Relaxed structures from a DFT study of the gas-phase abstraction Al(C2H5)3 + CF3 → Al(C2H4)(C2H5)2 + CHF3

They can include metastable forms and fragments. Learned potentials proposed many of the starting structures.

The reactants' complex (1 Al, 7 C, 3 F and 15 H atoms, doublet), relaxed in ωB97X-D3(BJ):
26
pbc="F F F"
Al 0.258 -0.235 -0.51
C 1.844 -0.198 0.649
H 1.571 -0.525 1.67
H 2.538 -0.984 0.293
C 2.573 1.154 0.696
H 3.475 1.134 1.333
H 1.922 1.954 1.087
H 2.892 1.475 -0.309
C 0.053 1.078 -1.95
H 0.802 0.856 -2.736
H 0.339 2.078 -1.573
C -1.353 1.123 -2.569
H -2.118 1.385 -1.819
H -1.439 1.858 -3.388
H -1.644 0.143 -2.982
C -1.025 -1.712 -0.342
H -2.052 -1.297 -0.351
H -0.971 -2.317 -1.268
C -0.825 -2.617 0.882
H -1.556 -3.443 0.932
H 0.179 -3.072 0.89
H -0.915 -2.053 1.827
F -0.265 1.544 3.157
C -1.017 0.778 2.397
F -1.019 1.219 1.13
F -2.246 0.675 2.855
